First-principles data

Al2CaGe2 in P-3m1, on the lattice of YAl2Ge2 by mTASK → DOS within ~0.2 eV of E_F 0.054 states/eV per atom
Co7Ge in Fm-3m by HSE → DOS within ~0.2 eV of E_F 0.306 states/eV per atom, spin polarization near the Fermi level -13.34 %, largest on-site spin moment 1.808 Bohr magnetons
Hf2MoAu in P4/mmm by r2SCAN+SOC → DOS within ~0.2 eV of E_F 0.740 states/eV per atom, average electron speed at the Fermi level 4.078 10⁵ m/s
BiHgAs in R3m, on the lattice of HgSbAs by WC → DOS within ~0.2 eV of E_F 0.402 states/eV per atom, average electron speed at the Fermi level 9.056 10⁵ m/s
LaIrAl6 in P4/mmm by HSE → DOS within ~0.2 eV of E_F 0.324 states/eV per atom
SnAgSr in P6_3/mmc by GGA-PBEsol (remark: doubtful) → DOS within ~0.2 eV of E_F 0.709 states/eV per atom
OsLaSi3 in I4mm by optB86b-vdW → DOS within ~0.2 eV of E_F 0.377 states/eV per atom
ZnNiLa in P4/nmm, on the lattice of LaNiAl by vdW-DF3-opt2 → DOS within ~0.2 eV of E_F 1.052 states/eV per atom
TaNi2Cu in I-4m2, on the lattice of ZrNi2Cu by GGA-PBEsol → DOS within ~0.2 eV of E_F 0.961 states/eV per atom, average electron speed at the Fermi level 1.938 10⁵ m/s, largest on-site spin moment 0.000 Bohr magnetons, ħω_p (directional average) 3.736 eV, ab-plane unscreened plasma frequency 4.411 eV, orientation-averaged ρλ product 10.43 10⁻¹⁶ Ω m²
Ta2Si in I4/mcm by WC → DOS within ~0.2 eV of E_F 0.560 states/eV per atom
AuZn in I41/amd by MS2 → DOS within ~0.2 eV of E_F 0.171 states/eV per atom, average electron speed at the Fermi level 12.69 10⁵ m/s
AlFeVMo in P4mm, on the lattice of MoMnFeAl by WC → DOS within ~0.2 eV of E_F 1.010 states/eV per atom, average electron speed at the Fermi level 1.750 10⁵ m/s, spin polarization near the Fermi level -29.50 %, largest on-site spin moment 0.881 Bohr magnetons
VB in I4_1/amd by rSCAN → DOS within ~0.2 eV of E_F 0.322 states/eV per atom
Zn3PtSc3Si2 in P-62m by LDA (VWN) → DOS within ~0.2 eV of E_F 0.419 states/eV per atom
PdAu2In2 in P-3m1 by HSE → DOS within ~0.2 eV of E_F 0.306 states/eV per atom
γ′-Ni4N by DFT-LDA → DOS within ~0.2 eV of E_F 1.649 states/eV per atom, spin polarization near the Fermi level -46.67 %, largest on-site spin moment 0.615 Bohr magnetons
VTaSi2As2 in P4mm by HISS → DOS within ~0.2 eV of E_F 0.163 states/eV per atom
SnTaV2 in Cmcm, -2.25% biaxial strain in the (001) plane by BLYP → DOS within ~0.2 eV of E_F 0.944 states/eV per atom
Pd3Ta in Pmmn by DFT-LDA → DOS within ~0.2 eV of E_F 0.540 states/eV per atom
Ga2NP in R3m by HISS → DOS within ~0.2 eV of E_F 0.019 states/eV per atom
Ag3Au in I4/mmm, -3% biaxial strain in the (001) plane, other dimensions held by DFT-LDA → DOS within ~0.2 eV of E_F 0.255 states/eV per atom, average electron speed at the Fermi level 13.02 10⁵ m/s
SnCSi in P-3m1 by r2SCAN+SOC → DOS within ~0.2 eV of E_F 0.070 states/eV per atom
Ti2ZrSe6 in P-3m1, -3.6% uniaxial strain along [1-100] by HSE12s → DOS within ~0.2 eV of E_F 0.057 states/eV per atom
In2SiBi2 in C2/m by mBEEF (remark: doubtful) → DOS within ~0.2 eV of E_F 0.478 states/eV per atom